r2SCAN gives Al-site Si (next to 4 Sb) in In4Al2P3Sb3 (P3m1) (on 1 of 6 sublattice sites) a theoretical HOMO-LUMO gap of 0.000 eV.

PBEsol predicts that N-site C (next to 4 Ga) in InGa2N3 (P63mc) (5.56% C doping) (remark: doubtful) has a M_tot per cell of 0.005 μB and a maximum atom-resolved spin moment of 0.013 μB.